Computed values

1. Os grown pseudomorphically on Au(100): RPBE (remark: the same calculation in r2SCAN+rVV10 missed its lab check on wetting) incremental formation energy per atom of layer 1 vs. unstrained bulk metal (negative values indicate wetting) 2.95 eV, layer 2 addition energy per atom, relative to the equilibrium bulk metal -0.73 eV, layer 3 addition energy per atom, relative to the equilibrium bulk metal 1.15 eV, first-monolayer wetting energy per unit area relative to the bulk metal (negative = wetting) 5.36 J/m², −E_ads per atom for the first monolayer, relative to free atoms (positive = bound) 4.65 eV, overlayer-to-subsurface energy difference per atom, E_sub − E_surf, for the first ML capped by one substrate layer -0.98 eV
2. otherwise clean Si(001)-2×1, with its top layer of Ge, reaction Ge2H5* → GeH2* + GeH3* (decomposition of an adsorbed fragment; the group's GeH3 moves to a surface Ge atom that is three or more bonds from its site, and its Ge atom bonds to a surface Ge atom that is bonded to its site) at the two atoms of one dimer (Ge-Ge2H5 and Ge-H), 2.36 nm² cell: HSE06-D3(BJ)//r2SCAN+rVV10 (remark: not checked against measurements; other bonds change too) net energy change on reaction, ΔE -0.74 eV
3. water attack on cluster-modeled SiO2 (Si(OH)3-OSi(OH)3) with Si-O bond rupture in aqueous solution, 3 further explicit waters, in pure water, associative path: r2SCAN-D4/SMD//B3LYP-D4 (remark: this method missed its lab check; in ωB97M-V/SMD it lies below a neighboring minimum, so is no barrier from that side) Gibbs activation energy ΔG‡ of TS1 measured from the separate reactants (2 H transfers with formation of the Si-O bond, 25 °C) 58.0 kJ/mol, relative Gibbs energy of TS2 (Si-O cleavage and H transfer, 25 °C, separated reactants = 0) 63.5 kJ/mol
4. amorphous multicomponent oxide with In, Ga and Zn cations in a mole ratio of 3:1:1, O atom (of a hydroxyl; neighbours Zn at 2.11 Å (which has 4 O), In at 2.26 Å (6 O), In at 2.28 Å (5 O); H at 0.977 Å; 0.98 Å from the defect) at interstitial H (charge +1; as a hydroxyl; nearest metals In at 2.6 Å, In at 2.7 Å, Zn at 2.9 Å, In at 2.9 Å and In at 3.1 Å): r2SCAN with a full core hole (remark: such values missed their lab check; a learned potential made the glass) E_onset(with defect) − E_onset(without defect) for the same atom's O K-edge absorption 2.22 eV, O K-edge absorption centroid shift relative to the same atom without the defect 0.96 eV
5. reactant-side complex (gas-phase insertion, TaBr5 + SiCl2 → Ta(SiBrCl2)Br4), singlet: PW6B95-D3(BJ)//ωB97X-D3(BJ) (remark: not checked against measurements) ΔH_298 with respect to the isolated reactants -74.5 kJ/mol
6. non-crystalline TiO2 with 4.1 surface OH groups per square nanometer, tricarbonyl(trimethylenemethane)ruthenium adsorbed on a full inhibitor layer of acetic acid (bound by AcOH + OH* → C2H3O2* + H2O; 4.1 per nm²), 1.46 nm² cell: transition-state theory on r2SCAN+rVV10 (remark: not checked against measurements; one patch of a glass that a learned potential made; with estimated vibrations) Arrhenius activation energy of molecular desorption at 250 °C 0.68 eV, log10 of the frequency factor for molecular desorption in s⁻¹ at 250 °C 17.6, log10 of the molecular desorption rate constant in s⁻¹ at 150 °C 9.5, log10 of the molecular desorption rate constant in s⁻¹ at 250 °C 11.0, log10 of the molecular desorption rate constant in s⁻¹ at 350 °C 12.1
7. reaction AlH2(EtCp)* → AlH2* + (EtCp)* on Al-terminated RuAl(100): harmonic transition-state theory on optB88-vdW//rev-vdW-DF2 (remark: the same calculation in rev-vdW-DF2 missed its lab check on barriers) log10(k_f/s⁻¹) at 200 °C 5.2, log10(k_f/s⁻¹) at 300 °C 6.5, log10(k_f/s⁻¹) at 400 °C 7.4, lg(k_rev/s⁻¹) at 300 °C, site-normalised, unit coverages 7.4, log10 of the reactive uptake coefficient per gas-surface collision at T = 300 °C 0.0
8. reduced-density amorphous InGaZnO4 (ρ = 4.75 g cm⁻³), O atom (bonded to 1 Ga and 3 Zn; to 1 Ga and 2 Zn without the defect; 3.57 Å from the defect) at an O vacancy holding one H (charge +1; as H on metal; the missing O was bonded to 2 Ga and 1 Zn; nearest metals Zn at 2.0 Å, Ga at 2.5 Å, Ga at 3.3 Å, In at 3.6 Å and In at 3.7 Å): LAK on r2SCAN geometries (remark: such values missed their lab check; a learned potential made the glass; includes a lasting rearrangement of the glass; the sign means little, as η is near 1) ¹⁷O NMR quadrupolar coupling parameter C_Q 3.52 MHz
9. cyclo[C(CHC)CHCHCHCH] adsorbed on Ru(0001) precovered with 3.9 O per nm², 1.02 nm² cell: rev-vdW-DF2 (remark: the layer rearranges into a higher form than its reference, and a lower one may exist) net Bader charge of the adsorbate -0.71 e, change in work function due to adsorption -0.71 eV, upper end of the adsorbate's harmonic vibrational spectrum 3119 cm^-1
10. 4H-SiC, tantalum interstitial (Ta_i), 4H polytype, charge -1, atom: Ta with 6 C at 2.21 to 2.38 Å and 6 Si at 2.27 to 2.41 Å, part of the defect: PBEsol ΔSCF on r2SCAN geometries (remark: such values missed their lab check, which had only other elements; the frozen core may make Ta's shifts 10 to 20% too large; less sure, as charge may have moved towards the hole) Ta 4f BE shift referenced to the tantalum-on-silicon defect with charge +1 -4.12 eV
11. the gas-phase dissociative electron attachment e⁻ + Bi(vinyl) → Bi⁻ + C2H3: ωB97M-V//ωB97X-D3(BJ) (remark: not checked against measurements) minimum energy thermochemically required for the reaction at 0 K 1.04 eV
12. the gas-phase dissociative ionization e⁻ + ZrEtCl2 → ZrEtCl + Cl⁺ + 2 e⁻: CCSD(T)//ωB97X-D3(BJ) (remark: not checked against measurements; a ground state's spin is unsure) minimum energy thermochemically required for the reaction at 0 K 18.30 eV
13. gas-phase reaction Sb(SiMe3)Cl2 → SbCl2 + SiMe3: PBE0-D3(BJ) Sb-L bond length in the reactant (L = leaving ligand, bound through Si) 2.612 Å, total Mayer-Wiberg bond order to the leaving ligand 0.88, relaxed force constant of the cleaved bond, before cleavage 125 N/m, Bader charge of the leaving ligand in the reactant 0.28 e, electronic bond dissociation energy without fragment relaxation 251 kJ/mol
14. hydroxylated monoclinic HfO2(-111), with 2.3 terminal OH and 2.3 bridging OH per nm², surface Hf atom (bonded to 6 O, and to Cl of the adsorbate; 1.7 Å below the adsorbate-free surface's top heavy atom) beside the adsorbed product of the step O-H* + O-HfCl3* → (O)2HfCl2* + HCl (earlier: HfCl4 binds at O-H and loses Cl as HCl), coverage 0.76 per nm²: r2SCAN on r2SCAN+rVV10 geometries (remark: the product may have lower forms) ground-state partial charge on Hf from Bader analysis 2.64 e, final-state partial charge on Hf from Bader analysis, including the charge of the core hole 2.76 e
15. (0001) surface of β-Si3N4 with 6.0 NH2 nm⁻² and 6.0 NH nm⁻², etch step (*N)2(*NH)Si(CF3) + H2O(g) → (*N)2Si(CF3)(OH) + *NH2 (H2O breaking the Si-N back bond (to *NH)), 1.50 nm² cell: HSE06-D3(BJ)//r2SCAN+rVV10 (remark: not checked against measurements) E_ads of the reactant prior to reaction (more negative = stronger binding) -0.46 eV, product energy with respect to the separated reactants 1.75 eV
16. the reaction SiBr3* → SiBr2* + Br* on Si-terminated Mo3Si(110): RPBE//rev-vdW-DF2 activation energy from the adsorbed reactant 0.22 eV
17. SiH3(NiPr2) on non-crystalline Al2O3 with 7.2 F per nm², coverage 0.90 per nm², intact: rev-vdW-DF2//r2SCAN+rVV10 (remark: not checked against measurements; one small patch, and a learned potential made the glass; the surface is metastable, as it has a lower form; a bond of the surface opens) binding energy to the surface (negative if bound) -1.17 eV
18. α-AlF3(11-20), vacancy left by removing a top Al atom (originally bonded to 5 F) and 3 F, 1.39 nm² cell: rev-vdW-DF2//r2SCAN+rVV10 (remark: not checked against measurements) change in energy once the other metal atoms can change sites -0.84 eV
19. uncovered (111) face of CoSi2 with a terminal silicon–cobalt–silicon trilayer, surface Co atom (bonded to 7 Si, and to O of the adsorbate; 0.5 Å below the adsorbate-free surface's top heavy atom; one of 2 alike) beside intact adsorbed O3, coverage 0.91 per nm²: r2SCAN+rVV10 (remark: at best metastable, as a reacted form is lower) minimum Co–Si bond length 2.30 Å, largest bond length d(Co–Si) 2.39 Å, Co–O(ads) bond length 2.01 Å
20. amorphous SiN:H network in which H makes up 20% of the atoms (Si44N62H26 cell), one H2 molecule, at one cell's lowest site, centred 2.26 Å from the nearest atom of the undisturbed glass, closest contact H to H 2.25 Å: PBE0-D3(BJ) on r2SCAN+rVV10 geometries (remark: not checked against measurements; the glass is a bond-switching model) energy of solution from the gas phase (negative if energetically favourable) -0.19 eV
21. S substituting for Mo at the coincidence interface of tetragonal MoSi2(110) with Si-terminated 3C-SiC(111), one solute atom per 0.71 nm², matched at 4:9 surface cells, rotated by 0.1°, SiC strained by -2% and -2.3%: r²SCAN (remark: not checked against measurements; an idealized interface, with no sites tried inside the SiC) E_seg,FS (substitutional site in bulk MoSi2, solute on the MoSi2 fracture surface, negative if favourable) -5.82 eV
22. cubic W (#229), substitutional gold atom (Au_W): r2SCAN + defect scattering theory specific residual resistivity (dilute limit) 10.1 μΩ cm per at.%
23. amorphous In-Ga-Zn oxide (In:Ga:Zn = 1:3:6), Ga atom (neighbours O at 1.82, 1.83 and 1.91 Å; H at 1.60 Å; nearest metal Zn at 2.97 Å; 1.6 Å from the defect) at interstitial H (charge -1; as H on metal; nearest metals Ga at 1.6 Å, Zn at 2.0 Å, Zn at 2.1 Å, Zn at 3.2 Å and Zn at 3.3 Å): LAK on r2SCAN geometries (remark: such values missed their lab check; a learned potential made the glass; usually not the lowest form at this charge) gallium-71 quadrupolar coupling C_Q 16.5 MHz, EFG asymmetry parameter η 0.61
24. polar orthorhombic (Pca21) Hf0.5Zr0.5O2 with Y on 6.25% of the cation sites and compensating vacancies on 1.56% of the O sites, (111) film at -2% biaxial strain, one quasi-random Hf15Zr15Y2O63 cell, lowest unconstrained path found for polarization reversal in 32 formula units: LDA (remark: not checked against measurements) polarisation switching barrier 33.2 meV per formula unit